Calculations on CrCoP (space group Pnma, #62) with r2SCAN meta-GGA yield a DOS within ~0.4 eV of EF of 0.842 states/eV per atom, a spin polarization P close to the Fermi level of 43.91 % and a highest spin moment of any atom of 2.277 μ_B. Calculations on GeSiCSn (space group Pmm2) with BEEF-vdW yield a DOS within ~0.2 eV of EF of 0.160 states/eV per atom. Calculations on the (1 1 0) facet of RuPtNi₃Al₅ (space group P4mm, #99) (film 6.3 angstroms in thickness) with HSE12 yield a WF of 4.86 eV. Calculations on MgAl2O4 (space group Cmcm) with DD-RSH-CAM yield a calculated largest eigenvalue gap in the neighborhood of the Fermi level of 9.336 eV and a calculated E_gap (HOMO-LUMO) of 9.336 eV. Calculations on a neutral Ag-on-Pd antisite in PdAgO3 (space group Cmmm) (30-atom cell) with HSE06 hybrid DFT yield a DOS within ~0.4 eV of EF of 0.231 states/eV per atom. With r2SCAN meta-GGA, we obtain for the (0 1 0) facet of Cd₃SSeTe (space group Cc, #9) (film 11.3 angstroms in thickness) a calculated band gap of 1.61 eV. With r2SCAN+rVV10, we obtain for MoPt2Se2S3Te (space group P1) an enthalpy of mixing ΔH_mix from the Cm end members MoPt₂Se₅Te and MoPt₂S₅Te of -1.300 meV/atom. Calculations on the (1 1 0) facet of Sc₂PdCu (space group P4/mmm, #123) (film 6.9 angstroms in thickness) with r2SCAN+SOC yield a DOS within ~0.2 eV of EF of 0.862 states/eV per atom. Calculations on KReCl₄F₂ (space group I4/mmm, #139) with SevenNet-0 (machine-learned potential) yield a Hill shear modulus of 3.23 GPa, a Hill-averaged Young's modulus of 8.63 GPa, a maximum zone-centre phonon frequency ω_max of the modelled cell of 531.6 cm-1 and a νH of 0.338. Calculations on HgZn2SSe2 (space group I-4m2) with DFT (PBEsol) yield a V/N of 23.2 Å3/atom. With r2SCAN meta-GGA, we obtain for Ga incorporated on the Si sublattice (site 1 of 2) in CaLaAgSi₃ (space group Fmmm, #69) (substituted fraction x = 1/12) a unit cell dimension a of 8.375 angstrom, a lattice constant b of 8.768 angstrom, a unit cell dimension c of 14.55 angstrom, a mean distance between the dopant and its 3 nearest neighbours of 2.431 angstrom and a ΔV/V (per-atom volumes) of 0.783 %. Calculations on a neutral H interstitial in ordered Zr₀.₆₂₅Ti₀.₃₇₅N (space group P2/m, #10) (32-atom host supercell) with r2SCAN meta-GGA yield a DOS within ~0.4 eV of EF of 0.363 states/eV per atom. Calculations on Sc₃RuCo₂Ga₃ (space group P31m, #157) with r2SCAN meta-GGA yield a unit cell dimension a of 7.082 angstrom and a unit cell dimension c of 3.264 angstrom. With r2SCAN meta-GGA, we obtain for a neutral B vacancy (site 1 of 3) in ScNbB3 (space group Cmcm) (50-atom cell) an average nearest-neighbor outward relaxation at the defect site of 0.182 angstrom and a maximum displacement of a host atom from its unrelaxed position of 0.210 angstrom. With DFT (PBEsol), we obtain for Fe4RuCoAl6 (space group Cmmm) a heat of formation of -0.44 eV/atom. With DFT (PBEsol), we obtain for Ca₂ZnGa₃Al₄ (space group P4̄m2, #115) (remark: doubtful) a DOS within ~0.4 eV of EF of 0.244 states/eV per atom. With LDA (VWN), we obtain for Nb₁₀Si₆C (space group P3̄1m, #162) a DOS within ~0.4 eV of EF of 0.483 states/eV per atom. With DFT (PBEsol), we obtain for the (112̄0) facet of MgBeSe₂ (space group P3m1, #156) (film 9.7 angstroms in thickness) an ionization potential (IP) of 5.82 eV. Calculations on Ga incorporated on the Al sublattice in YZn₂Al₂ (space group I4/mmm, #139) (substituted fraction x = 1/10) with r2SCAN meta-GGA yield a unit cell dimension a of 4.075 angstrom, a unit cell dimension c of 10.91 angstrom, a mean distance between the dopant and its 8 nearest neighbours of 2.721 angstrom and a ΔV/V (per-atom volumes) of -0.173 %. With HSE06 hybrid DFT, we obtain for AcLaTl₂Te₄ (space group P2/m, #10) a bulk elastic modulus of 28 GPa. Calculations on VCr₅ (space group Cmmm, #65) with LDA (VWN) yield a DOS within ~0.4 eV of EF of 0.651 states/eV per atom. Calculations on Mo incorporated on the Ti sublattice in TiNbSi (space group P31m, #157) (substituted fraction x = 1/9) with rev-vdW-DF2 (remark: doubtful: it includes the strain energy of another functional's geometry) yield a substitution energy E_sub of 0.91 eV. Calculations on the (112̄0) facet of WMoCrC₃ (space group P3m1, #156) (film 5.7 angstroms in thickness) with r2SCAN meta-GGA yield a DOS within ~0.2 eV of EF of 0.549 states/eV per atom. With HSE06 hybrid DFT, we obtain for the (101̄0) facet of Cs₂LiCrBr₆ (space group P3̄m1, #164) (film 12.9 angstroms in thickness) an ionization potential (IP) of 6.29 eV. Calculations on a neutral S vacancy defect (next to 1 Mg and 3 Y) in Mg₂Y₃CrS₈ (space group R3̄m, #166) (28-atom host supercell) with r2SCAN meta-GGA yield an average nearest-neighbor outward relaxation at the defect site of -0.179 angstrom and a maximum displacement of a host atom from its unrelaxed position of 0.570 angstrom. Calculations on W incorporated on the Ti sublattice (6-fold site) in Ti₁₀CuSb₅ (space group C2, #5) (substituted fraction x = 1/20) with BEEF-vdW yield a DOS within ~0.4 eV of EF of 0.956 states/eV per atom. With r2SCAN+rVV10, we obtain for a neutral Mg vacancy in a sheet of Mg2MnI6 (36-atom cell) a cell spin magnetic moment of 18 μ_B and a highest spin moment of any atom of 4.616 μ_B. Calculations on the (1 0 0) facet of Sc₅CO₅ (space group C2/m, #12) (film 4.7 angstroms in thickness) with AM05 yield a WF of 2.12 eV. Calculations on the (1 0 0) facet of Hf₂Ni₂Sn (space group P4₂/mnm, #136) (film 10.5 angstroms in thickness) with DFT (PBEsol) yield a DOS within ~0.4 eV of EF of 0.666 states/eV per atom. With WC, we obtain for the (1 0 1) facet of BaCaPb (space group P4/nmm, #129) (film 17.8 angstroms in thickness) (remark: doubtful: it includes the strain energy of another functional's geometry) a surface formation energy of 0.78 J m⁻². Calculations on a neutral Na vacancy defect (site 1 of 2) in Na₂CdGeSe₄ (space group I4̄, #82) (32-atom host supercell) with DFT (PBEsol) (remark: doubtful) yield a cell spin magnetic moment of 0.225 μ_B and a highest spin moment of any atom of 0.011 μ_B. Calculations on NbPtCu₃Ni (space group R3m, #160) with SevenNet-0 (machine-learned potential) yield a transverse acoustic velocity vT in polycrystalline form of 2.137 km s⁻¹ and a Debye temperature derived from elastic moduli of 305.2 K.